Calculated properties

1. NiRh4 (I4/mmm, no. 139), neutral carbon at an interstitial site, supercell of 25 atoms, under rhodium-rich conditions: r²SCAN+rVV10 ΔEf 0.72 eV